Computed values

Q: What does optB88-vdW//rev-vdW-DF2 give for the reaction Ni(EtCp)2(g) + 28 H2O(g) → Ni(s) + 14 CO2(g) + 37 H2(g) (remark: this method missed its lab check, putting depositions too far uphill)?
A: The E_elec(products) − E_elec(reactants) is 11.15 eV, the thermodynamic driving force as ΔG of reaction at 200 °C, each gas at 1 bar is -6.39 eV, the thermodynamic driving force as ΔG of reaction at 300 °C, each gas at 1 bar is -8.68 eV and the thermodynamic driving force as ΔG of reaction at 400 °C, each gas at 1 bar is -11.07 eV.